Computed values

MgVB4 in P6/mmm
functional: PBEsol
average volume per atom: 9 Å³ per atom

ZnIn2Se2S2 in P-42m
functional: DD-r²SCANH with spin-orbit coupling
theoretical E_g: 2.4 eV

NiTiF6 in R-3
functional: HSE06
theoretical E_g: 5.0 eV

HfPd6Sn in Fm-3m
functional: r2SCAN
magnetic moment per atom: 0.0 μ_B/atom

Zr5Si3B in P63/mcm, (21-30) surface
functional: r2SCAN
work function Φ: 4.3 eV

Sr6ScGa(BO3)6 in R-3
functional: DD-RSH-CAM with spin-orbit coupling
theoretical DD-RSH-CAM E_g(min. direct) − E_g(fundamental): 0.09 eV

MgAl2O4 in Imma
functional: r2SCAN
shear modulus G: 131 GPa
elastic modulus: 325 GPa
experimental value: MgAl2O4 (spinel, Fd-3m): shear modulus 110 GPa (298 K), Young's modulus 238 GPa (ceramic, 5% porosity)

BeGeAs2 in I-42d, temperature: 300, grain: 20, mass of: Be, mass: 200.0
functional: Boltzmann equation in the hybrid HSE06, with Be's mass set to 200
orientationally averaged lattice thermal conductivity κ_lat with boundary scattering in 20 nm grains and a modified mass for one element (HSE06-BTE, T = 300 K): 2.61 W m⁻¹ K⁻¹